{"formula": "IrSc3Si3", "sg": "C2/m, #12", "xc": "Meep, on r²SCAN", "ER of the wire-grid polarizer (WGP) at 365 nm [dB]": 28.6, "TM transmittance of the wire-grid polarizer at 365 nm [%]": 65}
{"formula": "LN-type O3SnZn", "xc": "DFT (r2SCAN)", "ρ [g/cm^3]": 6.84, "E_compound − E_competing phases [meV/atom]": 32, "energy of cohesion [eV/atom]": 4.36}